First-principles data

AuNi3Sn2 (P63/mmc) | GGA-PBEsol (remark: doubtful) | mean density of states in a window of roughly ±0.4 eV centred on EF 0.524 states/eV per atom
BaAg2CuF8 (I-4) | r²SCAN | mean density of states in a window of roughly ±0.4 eV centred on EF 0.250 states/eV per atom | spin polarization P close to the Fermi level 11.97 % | maximum site-projected spin moment 0.714 Bohr magnetons
FeRuO4 (I41md), on the lattice of FeSbO4 | LDA | mean density of states in a window of roughly ±0.4 eV centred on EF 0.727 states/eV per atom | maximum site-projected spin moment 3.142 Bohr magnetons
AuRhSb2Ta12 (Pmm2), (001) plane strained biaxially by +0.8% | LDA | mean density of states in a window of roughly ±0.4 eV centred on EF 0.850 states/eV per atom